Calculated properties

## interstitial S atom beneath the RuAl(100) surface with Al termination, 1.4 S nm⁻², minimum-energy site for 2.15 Å ≤ depth ≤ 4.3 Å
rev-vdW-DF2 results
vibrational frequency of S in the fixed host (lowest of three modes): 418 cm⁻¹
vibrational frequency of S in the fixed host (middle of three modes): 418 cm⁻¹
vibrational frequency of S in the fixed host (highest of three modes): 454 cm⁻¹